First-principles data

Compound; Symmetry; Method; Calculated band gap [eV]
CdZn5Se2Te4; P3m1; DD-RSH-CAM; 1.97